DFT-PBEsol run on LaLuO3 (P3m1, No. 156) finished: c13 = 90.59 GPa, c33 = 156.3 GPa, c44 = 70.99 GPa, VRH Poisson's ratio = 0.390, longitudinal acoustic velocity (polycrystalline average) = 4.609 km/s, transverse acoustic velocity v_T in polycrystalline form = 1.956 km/s
DFT-r2SCAN run on Al3P2As (P3m1) finished: c13 = 42.66 GPa, c33 = 170.8 GPa, c44 = 43.48 GPa
DFT-PBEsol run on Na2Mg2CS (P4mm) finished: c13 = 25.59 GPa, c33 = 77.97 GPa, c44 = 12.82 GPa, VRH Poisson's ratio = 0.270, longitudinal acoustic velocity (polycrystalline average) = 5.974 km/s, transverse acoustic velocity v_T in polycrystalline form = 3.354 km/s